## RhIr₃ intermetallic (space group No. 65)
r2SCAN results
small-sphere absorption in water over the 400–700 nm range: 6.7 μm²/μm³
small-sphere absorption in water over the 700–1350 nm range: 1.8 μm²/μm³

## protactinium telluride (Pa₇Te) (space group No. 225)
r2SCAN results
ε′(633 nm): -16
imaginary dielectric function ε2(633 nm): 37

## Mg9Si5 (space group P63/m)
r2SCAN results
smallest silicon–silicon separation d_min: 2.48 Å
dNN(Mg–Si): 2.65 Å

## LiUAsN (space group No. 129)
r2SCAN results
Js: 0.18 T
P(EF): 98 %

## Ba₃SrGe₂O₈ (space group No. 164)
r2SCAN results
mean Bader effective charge QB of Ba: 1.61 e
mean Bader effective charge QB of Sr: 1.60 e
mean Bader effective charge QB of Ge: 2.40 e
mean Bader effective charge QB of O: -1.40 e

## iron tantalum oxide (FeTaO₄) (space group No. 60)
r2SCAN+U results
maximum integrated spin magnetization within an atomic sphere: 4.02 Bohr magnetons
mean spin splitting ⟨ΔEs⟩ of the filled bands (topmost 1 eV): 0.025 eV
average spin splitting within 1 eV above the conduction band minimum: 0.023 eV
ΔE (lowest non-altermagnetic order minus lowest altermagnetic order): 0.3 meV per magnetic atom
measured: FeTaO4 (P42/mnm): ordered moment = 2.96 μB (for Fe, 77 K)

## potassium copper plutonium chloride (KCuPu₂Cl₈) (space group No. 2)
r2SCAN+rVV10 results
electron effective mass at 10° from [101]: 9.7 m_e
electron effective mass me* at 20° from a: 12 m_e

## LiNd₂HO₃ (space group No. 71)
r2SCAN results
K0: 146 GPa

## cesium americium bromide (Cs₂AmBr₅) (space group No. 62)
r2SCAN+rVV10 results
Am-site μ_spin magnitude (incl. SOC): 5.62 Bohr magnetons
net spin moment with SOC: 5.85 μB per formula unit

## EuPdIn₄ intermetallic (space group No. 63), Eu-151 Mossbauer data
r2SCAN results
chemical isomer shift of europium with respect to EuF₃: -10.3 mm/s
Eu quadrupole coupling constant: 10.47 mm/s
electric field gradient Vzz at Eu: 8.33 ×10²¹ V/m²
electric field gradient asymmetry η at the europium nucleus: 0.13

## yttrium chloride (YCl) (space group No. 166)
r2SCAN+rVV10 results
volume dependence of the magnetic moment, ∂ln m/∂ln V: -0.04
bulk modulus B: 26.8 GPa

## Cr₂GeVSe₆ (space group No. 146)
r2SCAN results
magnetic moment on the vanadium atom: 1.86 Bohr magnetons